Simulation summary

Compound	System	Functional	Remark	Bulk-referenced out-of-plane strain between cation planes 1 and 2 (labeled from the higher-vacuum-level side) [%]	Bulk-referenced out-of-plane strain between cation planes 2 and 3 (labeled from the higher-vacuum-level side) [%]
a free-standing (10-11) film of 3 cation layers cut from hexagonal (P-3m1) La2O3	indexed on a 3.9 × 3.9 × 6.1 Å cell, bare	r2SCAN+rVV10	this method missed its lab check; the film left that phase as it relaxed, and what it became depends on the search	1.7	13.6